Crystal; Symmetry; System; Method; Remark; Equilibrium activation energy of diffusion by Ta vacancies, from its most stable site (Ta-rich) [eV]; Equilibrium activation energy of diffusion by Ta vacancies, from its most stable site (C-rich) [eV]
Ta2C; P-3m1; dissolved K, rich limits set by the pure elements or spontaneous vacancies, ignoring other compounds; RPBE on r²SCAN geometries; the same calculation in r2SCAN missed its lab check; 7.10; 6.11